We ran r2SCAN+rVV10 on polar orthorhombic (Pca21) HfO2 with Gd on 12.5% of the cation sites and F on 6.25% of the anion sites (stress-free, one quasi-random Hf28Gd4O60F4 cell) and found that its mean Born charge of gadolinium is 4.02 e, its mean Born charge of hafnium is 5.14 e, its mean Born charge of oxygen is -2.56 e and its mean Born charge of fluorine is -1.55 e.